## Mn2InB2 (Cmmm), (100) surface, 7.2 Å film
rev-vdW-DF2 results
remark: doubtful
density of states within about 0.2 eV of the Fermi level: 1.270 states/eV per atom

## TaGe$_{2}$Sb (R3m), (11-20) slab, film thickness 5.5 Å
PBEsol results
density of states within about 0.2 eV of the Fermi level: 0.599 states/eV per atom